DFT results

Compound	Space group	Method	Remark	Result
CdTe3Zn2	Cc	r²SCAN and r²SCAN+rVV10	signs depend on the cell's orientation	ionic Pockels tensor component r33^ion -0.38 pm/V; ionic Pockels tensor component r11^ion 0.24 pm/V; ionic Pockels tensor component r62^ion -0.25 pm/V; ionic Pockels tensor component r21^ion -0.27 pm/V; ionic Pockels tensor component r23^ion 0.22 pm/V; ionic Pockels tensor component r42^ion 0.17 pm/V
Ag3Se2TaTe2	Cmm2	r2SCAN	-	refractive index for light polarized along the a axis 2.473; refractive index for light polarized along the b axis 2.454; refractive index nc (E ∥ c) 2.410